Calculated properties

- LaGd3O6 [Pm, monoclinic], N_O (site 1 of 6), 1 in 18: r²SCAN total magnetization of the cell 64 μ_B, maximum spin magnetic moment on a single atom 6.856 μ_B
- Zr3SiO8 [Cmmm, orthorhombic], neutral V_Zr (site 1 of 2), 24-atom cell: r²SCAN total magnetization of the cell 4.002 μ_B, maximum spin magnetic moment on a single atom 0.757 μ_B
- Hf4TiS10 [P-1, triclinic], neutral H_i, 30-atom cell: LDA (remark: doubtful) total magnetization of the cell 0.002 μ_B, maximum spin magnetic moment on a single atom 0.000 μ_B
- K5Cl4I [C2/m, monoclinic], neutral V_Cl (site 2 of 2), 30-atom cell: r²SCAN (remark: doubtful) total magnetization of the cell 1 μ_B